Calculated properties

Task: estimate the harmonic transition-state theory on r2SCAN+rVV10//rev-vdW-DF2 result for the reaction Ta(NH3)Cl4* → Ta(NH2)Cl4* + H* on N-terminated ε-TaN(10-11) (remark: the same calculation in rev-vdW-DF2 missed its lab check on barriers; a bond is so stretched that an adsorbate may be little more than its pieces).
Answer: log10 of the backward rate constant in s⁻¹ (300 °C, per site at unit coverages) -6.0

Q: What does r2SCAN on HSE06 geometries give for the point defect Cr_Si in beta-silicon nitride (charge +1, spin 1/2, about Cs symmetry, nucleus: Si with 4 N at 1.72 to 1.77 Å, 3.06 Å from the atom with the most spin)?
A: The net spin on the atom (in its Voronoi cell) is 0.004 electrons.

Task: estimate the HSE06 on r2SCAN geometries result for an O atom (bonded to 4 Zn at 1.98 to 2.00 Å) in amorphous phase of In-Ga-Zn-O with 1:1:4 cation stoichiometry (defect-free, quenched sample 4) (remark: such values missed their lab check; a learned potential made the glass; the sign means little, as η is near 1).
Answer: quadrupole coupling C_Q of ¹⁷O 1.81 MHz

Task: estimate the r2SCAN+rVV10 result for the reaction RuCp2 → C10H9Ru* + H* (by C-H scission, on the surface's metal atoms; RuCp2 = bis(cyclopentadienyl)ruthenium) at a full inhibitor layer of 3-hexyne (bound by hexyne → C6H9* + ½ H2; 2.8 per nm²) on pristine (100) surface of TiN (1.78 nm² cell) (remark: an unconfirmed saddle).
Answer: Bader charge of the reacting C atom at the transition state -0.38 e and Bader charge of the reacting H atom at the transition state -0.20 e